{"compound": "O vacancy with two H inside, in amorphous InGaO (cation ratio In:Ga = 1:2)", "system": "Fermi energy set to the CBM, with respect to ½O2 and ½H2", "method": "HISS", "remark": "a learned potential made the glass; not checked against measurements", "site-to-site variation (standard deviation) of ΔHf for the defect with charge +2 [eV]": 0.39, "site-to-site variation (standard deviation) of ΔHf for the defect with charge 0 [eV]": 0.42}
{"compound": "a-InGaZnO (In:Ga:Zn = 2:1:3) with one O atom replaced by F", "system": "Fermi energy set to the CBM, with respect to ½F2 and ½O2", "method": "DFT (r2SCAN)", "remark": "a learned potential made the glass; not checked against measurements", "site-to-site variation (standard deviation) of ΔHf for the defect with charge +1 [eV]": 0.43}